| formula | space group | case | functional | remark | result |
|---|---|---|---|---|---|
| beta-trisilicon tetranitride | - | Sn_Si center, total spin moment of 0 μB in the 0 charge state and 1 μB in the -1 charge state | HSE06 | one charge is never the lowest (negative U); such barriers missed their lab check, and real ones can be far lower | ΔEb for electron capture, q = 0 (classical, from potential energy curves along the configuration coordinate) 0.11 eV; Marcus activation energy for electron capture by the defect in charge state 0 0.12 eV |
| Co(0001)/w-Al0.75Sc0.25N(0001)/Co(0001) junction in short circuit | - | hcp cobalt contacts strained to fit a film 8 cation layers thick, ordered alloy with the less common cation in zigzag chains, sharp interfaces, single polarization domain | RPBE on r2SCAN+rVV10 geometries | not checked against measurements; an electrode reconstructed | internal electric field along the film normal (positive along the polarization) 1.6 MV/cm |
| antipolar Pbca ZrO2 co-doped with 6.25% Gd and 3.12% Si on the cation sublattice and charge-compensated by 1.56% vacancies on the O sublattice | - | fully relaxed, single Zr29Gd2SiO63 SQS | r²SCAN | not checked against measurements | shortest axis of the pseudocubic unit cell 5.075 Å; intermediate pseudo-cubic cell parameter 5.126 Å; maximum pseudocubic lattice parameter 5.270 Å |
| gaseous In(SH)3 | - | name: tris(sulfanyl)indium | ωB97M-V//ωB97X-D3(BJ) | - | sulfur 3p content of the orbital vacated by vertical electron removal 98 %; √⟨r²⟩ of the orbital emptied upon vertical ionization 1.9 Å |
| 4H-carborundum | P6_3mc | Vac_C–Vac_C, both on k sites of C, spin moment 1 μB in charge state -1 and 0 μB in charge state -2 | r2SCAN + one-dimensional multiphonon theory with HSE06 coupling | such values missed their lab check badly, and real capture can be far faster | electron capture cross section by direct multiphonon emission at 300 K for the defect in charge state -1 2.8e-17 cm² |
| carbon | Fd-3m | F_C center, uncharged, spin moment 1 μB per defect, 1e20 defects per cm³ | PBEsol (partly with r2SCAN force constants) + T-matrix and Boltzmann transport | the same calculation in r2SCAN missed its lab check; leaves out scattering by the defect's spin or reorientation; from a small supercell, whose images affect the defect strongly | phonon thermal conductivity at 300 K with mean free paths limited to 20 nm by boundary scattering 62.9 W/m-K; phonon thermal conductivity at 300 K with mean free paths limited to 100 nm by boundary scattering 160 W/m-K; phonon thermal conductivity at 300 K with mean free paths limited to 1000 nm by boundary scattering 299 W/m-K |
| reaction Ti(CH3CH(CH3)OH)(CH3CH(CH3)O)3N* → Ti(CH3CH(CH3)O)3N* + CH3CH(CH3)OH* on N/Ti-terminated TiN(100) | - | - | optB88-vdW//rev-vdW-DF2 | this method puts whole depositions too far uphill | surface reaction energy ΔE, each adsorbate in its own cell 0.15 eV |
| InGaZnO4 (amorphous, low density, 4.75 g/cm³) | - | O atom (bonded to 2 In and 1 Ga; 3.19 Å from the defect) at interstitial H (charge -1; as H on metal; nearest metals In at 1.7 Å, In at 3.0 Å, Ga at 3.2 Å, In at 3.3 Å and Zn at 3.6 Å) | r²SCAN | such values missed their lab check; a learned potential made the glass; usually not the lowest form at this charge | ¹⁷O C_Q 6.18 MHz; quadrupolar asymmetry parameter ηQ 0.61 |
| SiCH3(ads) + H(ads) → CH4(ads) + Si(ads) on Si-terminated Mo3Si(110) | - | - | r2SCAN+rVV10//rev-vdW-DF2 | the same calculation in rev-vdW-DF2 missed its lab check | reaction barrier referenced to the separately adsorbed reactants 1.94 eV |
| pair of neutral Lu and Hf atoms in vacuum | - | collision treated classically, repulsive wall only, lowest state found, as a function of relative translational energy | scalar-relativistic r2SCAN | not checked against measurements | diffusion cross section at 100 eV 5.03 Å²; diffusion cross section at 300 eV 3.37 Å²; diffusion cross section at 1000 eV 2.05 Å²; diffusion cross section at 3000 eV 1.23 Å² |
| silylated SiO2 (α-cristobalite, (101) face) with 2.4 –OSi(CH₃)₃ and 2.4 residual OH per nm² | - | C atom (in CO2; bonded to 2 O, and to C of the surface) of reacted CO2 (turned into C2H3O2 (with CH3 from the slab, on Si)), surface concentration Γ = 0.61 nm⁻² | r2SCAN ΔSCF on r2SCAN+rVV10 geometries | its lab check passed, but had no case like this; one of several forms of this termination; other products may be lower; less sure, as electrons probably drifted into a level that the hole pulls down | C 1s binding energy (referenced to the vacuum level of the adsorbate-free surface, calibrated to one measured line) 294.10 eV |
| gaseous BOI | - | name: iodooxoboron | ωB97M-V//ωB97X-D3(BJ) | - | B 2s contribution to the orbital occupied by the extra electron at the optimized anion geometry 36 %; I 5p contribution to the orbital occupied by the extra electron at the optimized anion geometry 34 %; B 2p contribution to the orbital occupied by the extra electron at the optimized anion geometry 14 %; O 2p contribution to the orbital occupied by the extra electron at the optimized anion geometry 8 %; fraction of the relaxed anion's excess-electron orbital outside the occupied free-atom shells 7 %; √⟨r²⟩ of the excess-electron orbital at the anion's equilibrium structure 2.1 Å |
| ring cleavage of surface-bound cyclo[C(CH2CH3)(O)CHCCHCHCH] to give the open-chain species CH3CH2C(O)CHCCHCHCH* on Ru(0001) | - | - | rev-vdW-DF2 | - | C···C distance in the TS, breaking bond 1.93 Å; imaginary frequency of the transition state (magnitude, rigid slab) 481 cm-1; transition-state net Bader charge of the adsorbate -1.12 e; ZPE correction to the forward barrier -0.13 eV |
| TiSi2 | Fddd | C54 structure, axes b < a < c, in biaxial tension in (100), equal strains in the plane, free along its normal | PBEsol | past the first instability in r2SCAN | mean in-plane true stress σ∥ (biaxial ε = 10%) 26.1 GPa; mean in-plane true stress σ∥ (biaxial ε = 12%) 27.3 GPa; mean in-plane true stress σ∥ (biaxial ε = 14%) 27.2 GPa; mean in-plane true stress σ∥ (biaxial ε = 16%) 21.1 GPa |
| (10-14)-oriented CoCl2 surface | - | reaction Co(THF)* + 2 Cl* → Co vacancy + CoCl2(THF)(g) at a top Co atom (originally bonded to 5 Cl), surface unit cell of 1.49 nm² | ωB97M-V//r2SCAN+rVV10 | not checked against measurements | desorption energy of the volatile etch product 3.15 eV |
| polar orthorhombic (Pca2_1) HfO2, Y on 12.5% of cation sites, Ce on 6.25% of cation sites, compensating O vacancies on 3.12% of O sites | - | fully relaxed, single Hf26Y4Ce2O62 SQS | LDA | not checked against measurements; the polar phase is strongly distorted | mean optical dielectric constant 5.20 |
| the gas-phase dissociation n-C6H14 → CH3CH2CHCH2CH2CH3 + H | - | parent molecule: hexane | CCSD(T)//ωB97X-D3(BJ) | not checked against measurements | BDE(0 K) 4.20 eV |
| H-terminated Si(100)-(2×1), one H per surface dimer atom | - | reaction Si-H* + Ru(chd)(CO)3 → Si-Ru(CO)3(chd·H)* (Ru(chd)(CO)3 = tricarbonyl(1,3-cyclohexadiene)ruthenium), 1.18 nm² surface unit cell | HSE06-D3(BJ)//r2SCAN+rVV10 | not checked against measurements | ΔEr for forming the adsorbed products from the non-interacting reactants -0.40 eV |
| Al3Sc | Pm-3m | Ir migration by the vacancy mechanism, on Al's site, paired with a vacancy of Al | optB86b-vdW on r2SCAN geometries | not checked against measurements; activation energies built on it missed their lab check | migration energy for three-dimensional diffusion 1.79 eV; maximum saddle-point energy of the dopant-moving jumps, with the lowest dopant–vacancy pair as zero 1.79 eV |
| amorphous MoO3 with 4.1 OH/nm² (model of the native oxide on Mo) | - | reaction Ru(tmm)(CO)3 → Ru(tmm)(CO)2* + CO (Ru(tmm)(CO)3 = tricarbonyl(trimethylenemethane)ruthenium) at a full inhibitor layer of (dimethylamino)trimethylsilane (bound by SiMe3(NMe2) + H* → SiC3H9* + C2H7N; 2.7 per nm²), less one molecule per cell,, 1.46 nm² surface unit cell | r2SCAN+rVV10 | not checked against measurements; a structure isn't fully relaxed; from a constrained structure, not a true saddle; one patch of a glass that a learned potential made | ETS − EIS, with the adsorbed state as initial state (IS) 1.95 eV |
| cyclopentadienyl (Cp) adlayer on Pt(111) | - | 1.29 nm² surface supercell | rev-vdW-DF2 | not checked against measurements | integral formation energy per adsorbate at 0.8 nm⁻², CH4(g)/H2(g) references 3.92 eV; integral formation energy per adsorbate at 1.6 nm⁻², CH4(g)/H2(g) references 4.07 eV; integral formation energy per adsorbate at 2.3 nm⁻², CH4(g)/H2(g) references 4.12 eV; integral formation energy per adsorbate at 3.1 nm⁻², CH4(g)/H2(g) references 4.35 eV |
| the aqueous cleavage of the Sn-O bond of Sn(OH)3-OSn(OH)3 (a cluster model of SnO2) by HF | - | no further explicit waters, etchant at 1 mol/L, a path on which the metal first binds the new group | ωB97M-V/C-PCM//B3LYP-D4 | this method missed its lab check; in ωB97M-V/SMD it lies below a neighboring minimum, so is no barrier from that side; includes the metal's uptake of water; the metal may hold too few waters; forms with a further bridge, which can be much lower, were left out | Gibbs free energy of the first transition state (Sn-F bond formation and H transfer) relative to the separated reactants at 25 °C -2.7 kJ mol⁻¹ |
| amorphous In-Ga-Zn oxide (In:Ga:Zn = 4:1:1) | - | O atom (bonded to 3 In and 1 Ga; 2.52 Å from the defect) at an O vacancy holding one H (charge -1; as H on metal; the missing O was bonded to 2 In and 2 Ga; nearest metals Ga at 1.8 Å, Ga at 2.2 Å, In at 2.3 Å, In at 2.3 Å and Ga at 3.4 Å) | r²SCAN | not checked against measurements; a learned potential made the glass; the structure isn't a minimum in HSE06; it may ionize in a larger cell; metals trap two of the electrons, and in HSE06 such forms are almost never as stable as charge +1; without the cell's charged background, about 0.2 eV higher per unit of positive charge; with the core hole its sign may differ | initial-state ΔBE(O 1s) vs. the O mean in the defect-free film 0.01 eV; initial-state chemical shift of the O 1s XPS binding energy from the same atom's defect-free value 0.14 eV |
| NiAs-type PtSb | - | r2SCAN-optimized geometry | PBEsol | - | ballistic-limit conductance per cross-sectional area, current crossing the (0001) plane 0.734 ×10¹⁵ S/m²; ballistic-limit conductance per cross-sectional area, current crossing the (10-10) plane 0.732 ×10¹⁵ S/m²; ballistic-limit conductance per cross-sectional area, current crossing the (11-20) plane 0.742 ×10¹⁵ S/m²; ballistic-limit conductance per cross-sectional area, current crossing the (10-11) plane 0.723 ×10¹⁵ S/m² |